When a random alloy of TiₓCr₁₋ₓRh₃ (x = 0.5) (Pm3̄m, cubic) is calculated with DFT-r2SCAN, the volume is 13.8 Å³ per atom.